{"formula": "Hf3GeO8", "sg": "I-42m", "case": "gap: HSE06", "xc": "the Bethe-Salpeter equation (on r²SCAN's bands, from HSE06's gap)", "photon energy of the first bright exciton (counted from HSE06's gap) [eV]": 5.98}
{"formula": "Al₂Co", "sg": "Fd-3m", "xc": "r²SCAN, from the Fermi surface", "mean plasma frequency [eV]": 3.56}
{"formula": "ordered Mg₀.₂₅Hg₀.₂₅Cd₀.₅Se", "sg": "I-42m", "xc": "HSEsol", "calculated band gap [eV]": 1.51}
{"formula": "GeIr₃ (103)", "sg": "I4/mcm", "xc": "r²SCAN", "work function [eV]": 4.99}